Computed values

- W(110) with an adlayer of Al atoms, 1.14 nm² cell: rev-vdW-DF2 work function (0.9 per nm²) 4.79 eV, mean Bader charge per adsorbate (0.9 per nm²) 0.66 e, work function (8.8 per nm²) 4.49 eV, mean Bader charge per adsorbate (8.8 per nm²) 0.44 e, work function (10.5 per nm²) 4.42 eV, mean Bader charge per adsorbate (10.5 per nm²) 0.43 e
- TaC (space group Fm-3m), H migration by the interstitial mechanism, at the highest saddle for diffusion in three dimensions, H next to 1 C and 3 Ta: r²SCAN (remark: rough, from a coarse k-mesh) relaxation volume 2.3 Å³